formula & space group & case & theory & result \\
\hline
cubic RhNiCuZn & F$\bar{4}$3m & (110)-oriented surface, 6.1 Å thin film & hybrid DFT (HSE06) & net spin moment 0.25 μB/atom \\
tetragonal Ta$_{2}$NbRh$_{2}$Co$_{7}$ & P4mm & - & DFT (r2SCAN) & lattice parameter along the a axis 3.682 Å; lattice parameter c 10.92 Å \\
orthorhombic Zr$_{2}$Co$_{2}$Li & Immm & - & DFT (r2SCAN) & volume 15.6 Å^3/atom \\
hexagonal BaPdTe & P6$_{3}$/mmc & neutral tellurium monovacancy, vs. pure elements, 24 atoms/cell & DFT (r2SCAN) & formation enthalpy 4.36 eV \\